First-principles data

With DFT (r2SCAN), we obtain for an In dopant on a Ga site in TiCoPdGa (F-43m) (1/8 substitution) (remark: doubtful: it includes the strain energy of another functional's geometry) a substitution energy of 0.6 eV.

With PET-MAD-S 1.6 (machine-learned potential), we obtain for a Ge dopant on a vanadium site in A15 V$_{3}$Co (1/24 substitution) a substitution energy of 0.1 eV.

Calculations on Al substituting for Mn (4-fold site) in CuMn5S8 (I-4m2) (1 in 10) with SevenNet-0 (machine-learned potential) yield a substitution energy of -1.1 eV.

Calculations on a Ta dopant on a Hf site in MgHfZrZn (P4mm) (1/8 substitution) with DFT (r2SCAN) yield a substitution energy of 0.6 eV.

With hybrid DFT (HSE06), we obtain for a Li dopant on an As site (4-fold site) in Cd$_{2}$GeAs$_{4}$ (Pnma) (1/16 substitution) (remark: doubtful: it includes the strain energy of another functional's geometry) a substitution energy of 0.7 eV.

Calculations on an In dopant on a Mg site in MgLaY (I4mm) (1/9 substitution) with DFT (LDA) (remark: doubtful: it includes the strain energy of another functional's geometry) yield a substitution energy of -1.0 eV.

Calculations on a K dopant on a Sr site in SrCa$_{7}$ (Fm-3m) (1/4 substitution) with r2SCAN+SOC yield a substitution energy of 0.6 eV.

With DFT (r2SCAN), we obtain for a N dopant on a C site (site 1 of 3) in Ti$_{4}$MoC$_{5}$ (R-3m) (1/20 substitution) a substitution energy of -2.0 eV.

With hybrid DFT (HSE06), we obtain for a Hg dopant on a Zn site in Ag$_{2}$ZnSiO$_{4}$ (Pc) (1/4 substitution) a substitution energy of 3.2 eV.

Calculations on an I dopant on a S site (site 2 of 3) in ZrS$_{3}$ (P2$_{1}$/m) (1/24 substitution) with HSE06+D3(BJ) (remark: doubtful: it includes the strain energy of another functional's geometry) yield a substitution energy of 0.9 eV.

With DFT (LDA), we obtain for a Ni dopant on a Ge site (site 1 of 2) in Pd$_{2}$Ge (P31m) (1/9 substitution) (remark: doubtful: it includes the strain energy of another functional's geometry) a substitution energy of 2.7 eV.

With optB88-vdW, we obtain for a Pt dopant on an Au site (9-fold site) in BaAu$_{3}$Si (I4mm) (1/15 substitution) (remark: doubtful: it includes the strain energy of another functional's geometry) a substitution energy of -0.3 eV.

Calculations on a Sn dopant on a Ge site in GeSi$_{7}$ (Pmn2$_{1}$) (1/4 substitution) with WC (remark: doubtful: it includes the strain energy of another functional's geometry) yield a substitution energy of 0.5 eV.

With hybrid DFT (HSE06), we obtain for Fe substituting for Ru in TaRuP (Pnma) (1 in 8) a substitution energy of 1.6 eV.

With DFT (PBEsol), we obtain for Zn substituting for Pt in Ru2PtCuAl2 (P4/mmm) (1 in 4) a substitution energy of 1.6 eV.

Calculations on a Lu dopant on a Te site (site 3 of 3) in monoclinic As$_{2}$Te$_{3}$ (1/18 substitution) with HSE06+D3(BJ) (remark: doubtful: it includes the strain energy of another functional's geometry) yield a substitution energy of -1.8 eV.

Calculations on a Sb dopant on a Sn site in K$_{2}$SnHfSe$_{4}$ (P2/m) (1/4 substitution) with DFT (PBEsol) yield a substitution energy of 0.8 eV.

With r2SCAN+D3(BJ), we obtain for a Sb dopant on a Ca site in brownmillerite-type Ca$_{2}$Al$_{2}$O$_{5}$ (1/8 substitution) a substitution energy of 7.2 eV.

Calculations on Sb substituting for Ti in Hf4TiS10 (P-3m1) (1 in 4) with HSE06+D3(BJ) (remark: doubtful: it includes the strain energy of another functional's geometry) yield a substitution energy of 3.6 eV.

With DFT (r2SCAN), we obtain for an Al dopant on a Pt site (next to 8 Cr and 4 Pt) in Cr$_{5}$Pt$_{3}$ (Cmmm) (1/12 substitution) (remark: doubtful: it includes the strain energy of another functional's geometry) a substitution energy of 7.1 eV.

Calculations on Br substituting for Se (next to 1 Cu and 2 Sc) in BaScCuSe3 (P21/m) (1 in 12) with DFT (r2SCAN) yield a substitution energy of 0.6 eV.

With DFT (PBEsol), we obtain for Al substituting for Ga in ZrAuGaSn (Pmmm) (1 in 8) a substitution energy of -0.1 eV.

With PET-OMat-S (machine-learned potential), we obtain for a Cu dopant on a Pd site in BaPdAg$_{2}$In$_{4}$ (R-3m) (1/4 substitution) a substitution energy of 1.3 eV.

Calculations on Ge substituting for B (site 2 of 3) in AlB5N6 (C2) (1 in 20) with SOGGA (remark: doubtful: it includes the strain energy of another functional's geometry) yield a substitution energy of 5.4 eV.

With hybrid DFT (HSE06), we obtain for an As dopant on a Se site in MgCd$_{3}$Se$_{4}$ (P-43m) (1/16 substitution) a substitution energy of 2.8 eV.

With DFT (LDA), we obtain for a Cd dopant on a Ga site in Y$_{3}$NiIn$_{2}$Ga$_{3}$ (P31m) (1/9 substitution) (remark: doubtful: it includes the strain energy of another functional's geometry) a substitution energy of 0.4 eV.

Calculations on an O dopant on a C site (4-fold site) in Zr$_{2}$Al$_{2}$Si$_{2}$C$_{5}$ (R-3m) (1/15 substitution) with DFT (PBEsol) yield a substitution energy of -2.7 eV.

Calculations on a Pb dopant on an Al site in GaAlS$_{2}$Se (Cm) (1/6 substitution) with hybrid DFT (HSE06) yield a substitution energy of 3.0 eV.

With MACE-MPA-0 (machine-learned potential), we obtain for a B dopant on a C site (site 2 of 2) in TiMoC (R3m) (1/8 substitution) a substitution energy of 0.7 eV.

With DFT (r2SCAN), we obtain for an Y dopant on a La site (next to 4 Ag and 8 Si) in La$_{2}$AgSi$_{3}$ (Fmmm) (1/8 substitution) a substitution energy of 0.3 eV.

With r2SCAN+D3(BJ)-ATM, we obtain for Bi substituting for Pt in CuPtF6 (R-3) (1 in 4) (remark: doubtful: it includes the strain energy of another functional's geometry) a substitution energy of -4.2 eV.

With DFT (LDA), we obtain for an As dopant on a Sn site in a sheet of TiNiSnS$_{3}$ (1/6 substitution) (remark: doubtful: it includes the strain energy of another functional's geometry) a substitution energy of 0.3 eV.